Computed values

A sheet of SnGeBi4Te8 (+1% uniaxial strain along a shortest lattice vector) was studied in GGA-PBE, where its electron affinity equals 3.61 eV. A sheet of PtSSe (+3% biaxial strain in its plane) was studied in LDA, where its electron affinity equals 4.82 eV. A sheet of ordered AlSe0.5S0.5 (strained +2% along both in-plane axes) was studied in optB88-vdW, where its electron affinity equals 4.03 eV. Within r²SCAN, a sheet of ordered W0.5Mo0.5STe (strained +1% along both in-plane axes) is found to have an electron affinity of 4.03 eV.